Ir5MoTi6 (Cmmm) by r²SCAN → electrons per atom (filled shells, Ti 3d) 2.8, band centre from the Fermi level (filled shells, Ti 3d) -3.08 eV, electrons per atom (filled shells, Mo 4d) 5.6, band centre from the Fermi level (filled shells, Mo 4d) -2.41 eV, electrons per atom (filled shells, Ir 5d) 8.0, band centre from the Fermi level (filled shells, Ir 5d) -3.99 eV
Cu3RaO4 (Cmmm) by r2SCAN+U → electrons per atom (filled shells, Cu 3d) 9.2, band centre from the valence band top (filled shells, Cu 3d) -3.99 eV, electrons per atom (filled shells, O 2p) 5.2, band centre from the valence band top (filled shells, O 2p) -3.04 eV
TaS5 (P21/m) by r2SCAN+rVV10 → electrons per atom (filled shells, Ta 5d) 3.7, electrons per atom (filled shells, S 3p) 4.2, band centre from the Fermi level (filled shells, S 3p) -4.34 eV
Ga4NiCoSc2 (Amm2) by r²SCAN → electrons per atom (filled shells, Sc 3d) 1.8, band centre from the Fermi level (filled shells, Sc 3d) -1.98 eV, electrons per atom (filled shells, Co 3d) 8.0, band centre from the Fermi level (filled shells, Co 3d) -1.37 eV, electrons per atom (filled shells, Ni 3d) 8.9, band centre from the Fermi level (filled shells, Ni 3d) -2.09 eV
PaAc3P2N8 (P-3m1) by r²SCAN → electrons per atom (filled shells, Pa 5f) 1.6, band centre from the valence band top (filled shells, Pa 5f) -2.60 eV, electrons per atom (filled shells, P 3p) 1.1, band centre from the valence band top (filled shells, P 3p) -4.94 eV, electrons per atom (filled shells, N 2p) 4.0, band centre from the valence band top (filled shells, N 2p) -2.67 eV
Sn2Ga3RuY3 (P-62m) by r²SCAN → electrons per atom (filled shells, Ga 4p) 2.1, band centre from the Fermi level (filled shells, Ga 4p) -3.15 eV, electrons per atom (filled shells, Sn 5s) 1.3, band centre from the Fermi level (filled shells, Sn 5s) -7.74 eV, electrons per atom (filled shells, Sn 5p) 3.0, band centre from the Fermi level (filled shells, Sn 5p) -2.48 eV
Ti5VSe10 (P-1) by r²SCAN → electrons per atom (filled shells, Ti 3d) 2.7, band centre from the Fermi level (filled shells, Ti 3d) -2.99 eV, electrons per atom (filled shells, V 3d) 3.8, band centre from the Fermi level (filled shells, V 3d) -1.89 eV, electrons per atom (filled shells, Se 4p) 4.5, band centre from the Fermi level (filled shells, Se 4p) -3.48 eV
HfTlRbS3 (P2_1/m) by r2SCAN+rVV10 → electrons per atom (filled shells, Rb 4p) 6.0, band centre from the valence band top (filled shells, Rb 4p) -10.83 eV, electrons per atom (filled shells, Tl 6s) 1.8, band centre from the valence band top (filled shells, Tl 6s) -4.30 eV, electrons per atom (filled shells, Tl 6p) 1.1, electrons per atom (filled shells, Hf 5d) 2.6
AlTi5Sb2 (I4/mcm) by r²SCAN → electrons per atom (filled shells, Sb 5p) 3.8, band centre from the Fermi level (filled shells, Sb 5p) -3.82 eV
YBiO4 (P2/c) by r²SCAN → electrons per atom (filled shells, Y 4d) 1.1, band centre from the valence band top (filled shells, Y 4d) -2.39 eV, electrons per atom (filled shells, Bi 6s) 1.0, band centre from the valence band top (filled shells, Bi 6s) -8.50 eV, electrons per atom (filled shells, Bi 6p) 1.1, band centre from the valence band top (filled shells, Bi 6p) -3.79 eV
CsRb2TaPo4 (I-42m) by r2SCAN+rVV10 → electrons per atom (filled shells, Po 6p) 4.7, band centre from the valence band top (filled shells, Po 6p) -1.37 eV
Pt5Sc4Sr (P4/mmm) by r²SCAN → electrons per atom (filled shells, Sc 3d) 1.8, band centre from the Fermi level (filled shells, Sc 3d) -3.05 eV, electrons per atom (filled shells, Pt 5d) 9.1, band centre from the Fermi level (filled shells, Pt 5d) -3.58 eV
C22H28I2N4O2PtS2 (P-1) by r2SCAN+rVV10 → electrons per atom (filled shells, I 5p) 5.4, band centre from the valence band top (filled shells, I 5p) -1.16 eV
Tl3ScCr2Se6 (C2/m) by r²SCAN → electrons per atom (filled shells, Tl 6s) 1.8, band centre from the Fermi level (filled shells, Tl 6s) -5.56 eV, electrons per atom (filled shells, Tl 6p) 1.0, electrons per atom (filled shells, Sc 3d) 1.6, electrons per atom (filled shells, Cr 3d) 4.7, band centre from the Fermi level (filled shells, Cr 3d) -2.68 eV
Hf2Mn5B4 (Fmmm) by r²SCAN → electrons per atom (filled shells, Hf 5d) 3.0, band centre from the Fermi level (filled shells, Hf 5d) -2.85 eV, electrons per atom (filled shells, Mn 3d) 5.8, band centre from the Fermi level (filled shells, Mn 3d) -2.62 eV, electrons per atom (filled shells, B 2p) 2.7, band centre from the Fermi level (filled shells, B 2p) -3.75 eV
rock-salt YSe by r²SCAN → electrons per atom (filled shells, Y 4d) 2.2, electrons per atom (filled shells, Se 4p) 4.6, band centre from the Fermi level (filled shells, Se 4p) -5.33 eV
Ti3N2S (P6_3/mmc) by r²SCAN → electrons per atom (filled shells, Ti 3d) 2.6, band centre from the Fermi level (filled shells, Ti 3d) -3.40 eV, electrons per atom (filled shells, N 2p) 4.2, band centre from the Fermi level (filled shells, N 2p) -5.44 eV, electrons per atom (filled shells, S 3p) 4.6, band centre from the Fermi level (filled shells, S 3p) -5.59 eV
RaOs2F12 (P-1) by r2SCAN+rVV10 → electrons per atom (filled shells, Os 5d) 5.0, band centre from the valence band top (filled shells, Os 5d) -4.32 eV, electrons per atom (filled shells, F 2p) 5.5, band centre from the valence band top (filled shells, F 2p) -4.04 eV
Ag5CsCl8 (P-1) by r2SCAN+rVV10 → electrons per atom (filled shells, Cs 5p) 6.0, band centre from the valence band top (filled shells, Cs 5p) -7.48 eV, electrons per atom (filled shells, Ag 4d) 9.7, band centre from the valence band top (filled shells, Ag 4d) -2.66 eV, electrons per atom (filled shells, Cl 3p) 5.6, band centre from the valence band top (filled shells, Cl 3p) -2.87 eV
Fe4CaAs12 (Im-3) by r²SCAN → electrons per atom (filled shells, Fe 3d) 7.0, band centre from the Fermi level (filled shells, Fe 3d) -1.63 eV, electrons per atom (filled shells, As 4s) 1.7, band centre from the Fermi level (filled shells, As 4s) -10.91 eV, electrons per atom (filled shells, As 4p) 3.4, band centre from the Fermi level (filled shells, As 4p) -3.44 eV
Sn2AuIr (P-3m1) by r²SCAN → electrons per atom (filled shells, Ir 5d) 8.2, band centre from the Fermi level (filled shells, Ir 5d) -2.84 eV, electrons per atom (filled shells, Au 5d) 9.6, band centre from the Fermi level (filled shells, Au 5d) -5.22 eV, electrons per atom (filled shells, Sn 5s) 1.5, band centre from the Fermi level (filled shells, Sn 5s) -7.66 eV
Ir3CoLa2Si4 (P-4m2) by r²SCAN → electrons per atom (filled shells, La 5d) 2.3, band centre from the Fermi level (filled shells, La 5d) -3.08 eV, electrons per atom (filled shells, La 4f) 0.2, band centre from the Fermi level (filled shells, La 4f) -2.28 eV, electrons per atom (filled shells, Co 3d) 7.9, band centre from the Fermi level (filled shells, Co 3d) -1.96 eV
PdV2C (R-3m) by r²SCAN → electrons per atom (filled shells, V 3d) 3.8, band centre from the Fermi level (filled shells, V 3d) -2.72 eV, electrons per atom (filled shells, Pd 4d) 9.2, band centre from the Fermi level (filled shells, Pd 4d) -3.45 eV, electrons per atom (filled shells, C 2p) 3.3, band centre from the Fermi level (filled shells, C 2p) -4.84 eV
Au2BaTe2S6 (P-1) by r2SCAN+rVV10 → electrons per atom (filled shells, Ba 5p) 6.0, band centre from the valence band top (filled shells, Ba 5p) -12.20 eV, electrons per atom (filled shells, Au 5d) 9.6, band centre from the valence band top (filled shells, Au 5d) -2.55 eV, electrons per atom (filled shells, Te 5s) 1.8, band centre from the valence band top (filled shells, Te 5s) -11.53 eV
Sr4FeOsO8 (Cmmm) by r2SCAN+U → electrons per atom (filled shells, Fe 3d) 5.7, band centre from the valence band top (filled shells, Fe 3d) -6.20 eV, electrons per atom (filled shells, Os 5d) 5.3, band centre from the valence band top (filled shells, Os 5d) -4.56 eV, electrons per atom (filled shells, O 2p) 5.2, band centre from the valence band top (filled shells, O 2p) -3.17 eV
Eu2YbTaO6 (C2/m) by r²SCAN → electrons per atom (filled shells, Yb 4f) 13.3, band centre from the Fermi level (filled shells, Yb 4f) -1.30 eV, electrons per atom (filled shells, Ta 5d) 2.3, band centre from the Fermi level (filled shells, Ta 5d) -6.51 eV, electrons per atom (filled shells, O 2p) 4.9, band centre from the Fermi level (filled shells, O 2p) -5.01 eV
Pd4HfMg2Sc (R-3m) by r²SCAN → electrons per atom (filled shells, Sc 3d) 1.8, band centre from the Fermi level (filled shells, Sc 3d) -2.42 eV, electrons per atom (filled shells, Hf 5d) 3.0, band centre from the Fermi level (filled shells, Hf 5d) -2.84 eV, electrons per atom (filled shells, Pd 4d) 9.4, band centre from the Fermi level (filled shells, Pd 4d) -3.60 eV
Sn2AlHf5 (I4/mcm) by r²SCAN → electrons per atom (filled shells, Sn 5p) 3.0, band centre from the Fermi level (filled shells, Sn 5p) -2.88 eV
MnV2Ge (Ama2) by r²SCAN → electrons per atom (filled shells, Ge 4p) 3.3, band centre from the Fermi level (filled shells, Ge 4p) -4.02 eV
AuRuS2O8 (P-1) by r²SCAN → electrons per atom (filled shells, O 2p) 4.8, band centre from the valence band top (filled shells, O 2p) -5.30 eV
Ga2Ni5La (Immm) by r²SCAN → electrons per atom (filled shells, La 5d) 2.4, band centre from the Fermi level (filled shells, La 5d) -2.61 eV, electrons per atom (filled shells, La 4f) 0.2, band centre from the Fermi level (filled shells, La 4f) -1.76 eV, electrons per atom (filled shells, Ni 3d) 8.9, band centre from the Fermi level (filled shells, Ni 3d) -1.81 eV
Zn4LaCa2Si4 (Immm) by r²SCAN → electrons per atom (filled shells, Si 3p) 3.8, band centre from the Fermi level (filled shells, Si 3p) -2.90 eV